## ordered Ba0.5Ca0.5Hf0.5Zr0.5O3 (Pmmm)
SevenNet-l3i5 (machine-learned potential) results
V/N: 14.6 Å^3/atom

## GaAl2PAs2 (Imm2)
SCAN results
calculated Eg: 1.76 eV

## ordered Cs1.5Rb1.5OBr (Fmmm), (001) plane strained biaxially by +1.5%
PBE results
unit-cell edge length a: 11.33 Å
lattice parameter b: 11.66 Å
lattice parameter c: 11.72 Å
ρ: 3.635 g/cm^3
average nearest-neighbor distance: 3.115 Å
min. Br–1NN distance: 4.064 Å

## YScGa2O6 (P-3m1), (10-10) plane strained biaxially by -1.5%
CHGNet 0.3.0 (machine-learned potential) results
V/N: 11.9 Å^3/atom

## Ru3PtVSi5 (P4mm)
r²SCAN results
V/N: 12.8 Å^3/atom

## ordered AlP0.5As0.5 (R3m), (0001) plane strained biaxially by +1%
PET-MAD-S 1.6 (machine-learned potential) results
strain energy Es: 2.297 meV/atom
average in-plane stress (tensile positive): 1.640 GPa

## IrRhAl6 (P-6m2)
r2SCAN+SOC results
calculated Eg: 0.00 eV

## MnNi2 (I4/mmm)
PET-OMat-S (machine-learned potential) results
K0: 132 GPa